Simulation summary

DFT-HSE06 predicts that Mg and Si co-doped wurtzite AlN (4.17% and 4.17% of cation sites, respectively) (stress-free, one quasi-random Al44Mg2Si2N48 cell, single domain) (remark: the same calculation in r2SCAN+rVV10 missed its lab check) has a piezoelectric constant d33 of 5.3 pm/V, a piezoelectric constant d31 of -2.2 pm/V, a piezoelectric constant d15 of -2.7 pm/V and a piezoelectric constant d33,f of a clamped film (along c) of 4.05 pm/V.

optB88-vdW//rev-vdW-DF2 gives Ta(NH)Br2(ads) → Ta(NH)Br(ads) + Br(ads) on ε-TaN(10-11) (N termination) (remark: this method puts whole depositions too far uphill) a reaction energy (each species adsorbed separately) of -0.16 eV.

r²SCAN molecular dynamics gives one impact of a neutral 6.8 eV Xe atom on Pt(111) without adsorbates (incident at 30° from the normal, on a line that passes 1.76 Å from Pt at the top and 1.02 Å from Pt at the top, slab at 0 K, depths below the host's highest atom, negative above it) (remark: one trajectory, not a mean) a gain in potential energy (at 113.7 fs) of 2.53 eV, a gain in potential energy (at 149.7 fs) of 2.40 eV, a gain in potential energy (at 215.7 fs) of 2.40 eV, a gain in potential energy (at 245.7 fs) of 2.55 eV, a gain in potential energy (at 275.7 fs) of 2.35 eV and a gain in potential energy (at 335.7 fs) of 1.37 eV.

DFT (LDA) gives wurtzite Al0.75Sc0.25N with La on 16.7% of the cation sites ((0001) film at -3% biaxial strain, one quasi-random Al28Sc12La8N48 cell, lowest unconstrained path found for polarization reversal in 48 formula units) (remark: not checked against measurements; the path passes a structure below both polar states; the saddle is unconfirmed) a switching barrier of 19.8 meV per formula unit.

B2GP-PLYP-D3(BJ)//ωB97X-D3(BJ) predicts that the gas-phase EI fragmentation HfCl4 + e⁻ → [HfCl3]⁺ + Cl + 2e⁻ (remark: not checked against measurements) has a thermochemical threshold energy at 0 K of 13.01 eV.

rev-vdW-DF2 gives cyclo[CH2CHCHCHCHCH]/MoSi2(10-11) (hexagonal, Si termination) a net Bader charge on the adsorbate of -1.57 e, a work function change on adsorption (one adsorbate per 1.07 nm²) of -0.69 eV and a highest harmonic wavenumber of the adsorbate of 3070 cm-1.

transition-state theory on HSE06-D3(BJ)//r²SCAN+rVV10 predicts that the reaction O-SnMe(NMe2)2* + H2O → O-SnMe(NMe2)(OH)* + HNMe2 (co-reactant's ligand exchange; following O-H* + SnMe(NMe2)3 → O-SnMe(NMe2)2* + HNMe2; the grafted Sn is bonded to two O of the surface) on a-InGaZnO4 with 6.9 OH/nm² (1.16 nm² cell) (remark: r2SCAN+rVV10 missed its lab check on barriers; a higher saddle may lie on the way; one patch of a glass that a learned potential made) has a log10 of the rate constant of crossing the barrier in s⁻¹ (from the adsorbed state, 400 °C) of 7.2.

HSE06 on r²SCAN+rVV10 geometries gives Zn+Ta co-substituted rocksalt GaN (cation-site fractions: 4.17% Zn, 2.08% Ta) (stress-free, one quasi-random Ga45Zn2TaN48 cell) (remark: not checked against measurements) a highest filled level relative to the wurtzite phase's (aligned at the anions) of 0.15 eV and a lowest empty level relative to the wurtzite phase's (aligned at the anions) of -1.14 eV.

r²SCAN (VASP) predicts that interstitial Na at the (110) antiphase boundary in GaP (F-43m) (after sliding sideways from the ideal structure, charge +1) has a Bader charge of Na (on the lowest site in the fault) of 0.8 e, a shortest Na-Ga distance (on the lowest site in the fault) of 2.537 Å, a Bader charge of Na (far from the fault) of 0.8 e and a shortest Na-Ga distance (far from the fault) of 2.558 Å.

DFT-r2SCAN gives an O atom (bonded to 2 In and 2 Ga at 1.83 to 2.58 Å) in amorphous In-Ga oxide (In:Ga = 1:1) (defect-free, quenched sample 2) (remark: such values missed their lab check; a learned potential made the glass) a quadrupole coupling C_Q of ¹⁷O of 3.82 MHz and a field-gradient asymmetry η of 0.28.

transition-state theory on HSE06-D3(BJ)//r²SCAN+rVV10 gives the reaction Ge2H6(g) → GeH3* + GeH3* (dissociative adsorption; GeH3 goes to the Si atom and GeH3 to the C atom) at the two atoms of one dimer (bare Si and bare C) on otherwise hydrogen-terminated Si(001) 2x1 surface (2.36 nm² cell) (remark: r2SCAN+rVV10 missed its lab check on barriers) a log10 of the rate constant of crossing the barrier in s⁻¹ (from the adsorbed state, 800 °C) of 10.0 and a log10 of the rate constant of crossing the barrier in s⁻¹ (from the adsorbed state, 1000 °C) of 10.4.

RPBE on r²SCAN+rVV10 geometries predicts that one Re atom on defect-free freestanding single-layer InSe (remark: the same calculation in r2SCAN+rVV10 missed its lab check; a second code binds it more weakly) has a binding energy (at its deepest site, against the free atom, positive if bound) of 2.84 eV.

rev-vdW-DF2//r²SCAN+rVV10 predicts that the reaction Ge2H6(g) → GeH3* + GeH3* (dissociative adsorption; GeH3 goes to the Si rest atom and GeH3 to the Si adatom) at an adatom and the nearest rest atom (bare Si and bare Si) on clean Si(111)-(2×2) adatom reconstruction (1.54 nm² cell) (remark: r2SCAN+rVV10 missed its lab check on barriers) has an activation barrier (from the adsorbed state) of 0.52 eV, a transition-state energy (relative to the separated reactants) of 0.12 eV, a reverse barrier of 2.10 eV and an overall barrier (largest rise from any state to a later one) of 0.52 eV.

RPBE//rev-vdW-DF2 gives C adatom on Ni(111) (remark: the same calculation in rev-vdW-DF2 missed its lab check) a formation energy (against CH4(g) and H2(g)) of 2.39 eV.

r²SCAN+rVV10 predicts that AlMe2Cl adsorbed on a free monolayer of MoS2 (coverage 0.72 per nm², intact) (remark: not checked against measurements; counts from the monomer, though the vapour can be largely dimers) has an adsorption energy (negative if bound) of -0.57 eV.

DFT-r2SCAN predicts that wurtzite Al0.67Sc0.33N alloyed with La at 16.7% of the cation sites ((0001) film at -2% biaxial strain, one quasi-random Al24Sc16La8N48 cell, single domain) (remark: not checked against measurements) has a piezoelectric constant e33 of 1.56 C/m², a piezoelectric constant e31 of -0.79 C/m², a piezoelectric constant e15 of -0.66 C/m² and a piezoelectric constant e31,f of a clamped film of -1.61 C/m².

BEEF-vdW on rescaled rev-vdW-DF2 geometries gives Mo in place of one Al atom in the top plane of the Al-terminated Al3Ta(110) surface (remark: the same calculation in rev-vdW-DF2 missed its lab check on pure metals) a substitution energy (Mo taken from solid Mo, Al returned to solid Al) of 2.00 eV and a segregation energy (from the like site 5.3 Å deep, negative if this site is favored) of 0.43 eV.

r²SCAN+rVV10 gives polar orthorhombic (Pca21) Hf0.5Zr0.5O2 with Sr on 3.12% of the cation sites and compensating vacancies on 1.56% of the O sites ((111) film at -3% biaxial strain, one quasi-random Zr16Hf15SrO63 cell) a mean Born effective charge of Sr of 2.67 e, a mean Born effective charge of Hf of 5.22 e, a mean Born effective charge of Zr of 5.30 e and a mean Born effective charge of O of -2.63 e.

DFT-r2SCAN predicts that heavily Sn-doped In2O3 (Ia-3) with 3.12% substitution on the In sublattice (9.5×10²⁰ cm⁻³) (periodic array of neutral dopants, site beside 6 O, at the undoped r2SCAN lattice, site symmetry -3, no spin-orbit coupling) (remark: not checked against measurements; another form is close in energy, and other methods may prefer it) has a dopant scattering potential for electrons (rms matrix element times cell volume, between states 0.62 Å⁻¹ apart and 1.21 eV from the band edge) of 47 eV Å³.

RPBE gives the fcc Cu(111) / 7 atomic planes of N-terminated rock-salt TiN(111) / fcc Cu(111) junction (listed from the bottom up, matched at 13:9:13 surface cells, strained by up to 1%, each crystal's close-packed rows turned from the last one's by 14° then 14°, the two leads twinned) (remark: the same calculation in r2SCAN missed its lab check; an idealized interface) a work of adhesion (between the TiN and the upper Cu) of 0.94 J/m².

DFT-r2SCAN predicts that Ti at the (10-12)[1-210] symmetric tilt grain boundary in hcp Ru (substituting for Ru 2.9 Å from the boundary plane, one solute atom per 0.69 nm²) (remark: this method missed its lab check) has a segregation energy from a substitutional site in bulk Ru (negative if bound) of -0.16 eV.

DFT-r2SCAN gives Ce-substituted Pca2₁ ZrO2, 6.25% of cation sites ((001) film at -1% biaxial strain, one quasi-random Zr30Ce2O64 cell) (remark: not checked against measurements) a mean static permittivity (at fixed strain) of 26.2, a static permittivity normal to the film (at fixed strain) of 29.0, a mean optical permittivity of 5.17, a static permittivity along the long axis a (at fixed strain) of 22.2, a static permittivity along b (at fixed strain) of 27.4 and a static permittivity along the polar axis c (at fixed strain) of 29.0.

transition-state theory on r²SCAN+rVV10 predicts that the reaction C11H19O2* + H2O → Hthd + OH* at a full inhibitor layer of 2,2,6,6-tetramethyl-3,5-heptanedione (enol) (bound by Hthd + OH* → C11H19O2* + H2O; 1.4 per nm²) on amorphous SiO2 with 4.1 OH per nm² (1.45 nm² cell, gas at 10 Pa) (remark: this method missed its lab check on layers' densities and losses; one patch of a glass that a learned potential made; the loss may only thin the layer; the reference surface relaxed to a lower form; the slab has a lower form) has a log10 of the net rate per site in s⁻¹, ignoring competing reactions (150 °C) of -8.2, a log10 of the net rate per site in s⁻¹, ignoring competing reactions (250 °C) of -6.5, a log10 of the net rate per site in s⁻¹, ignoring competing reactions (350 °C) of -5.4 and a log10 of the net rate per site in s⁻¹, ignoring competing reactions (450 °C) of -4.6.

B2GP-PLYP-D3(BJ)//ωB97X-D3(BJ) gives gaseous Hf(NMe2)(OEt) (name: (dimethylamido)(ethoxo)hafnium) (remark: not checked against measurements) a vertical ionization energy of 6.11 eV and an adiabatic ionization energy of 5.80 eV.